{"formula": "Lu-substituted wurtzite AlN (16.7% cation-site substitution)", "case": "(0001) film, +1% epitaxial strain, one Al40Lu8N48 SQS supercell", "xc": "GGA-PBEsol", "remark": "not checked against measurements", "unit-cell dimension a [angstrom]": 3.246, "cell length c [angstrom]": 5.002}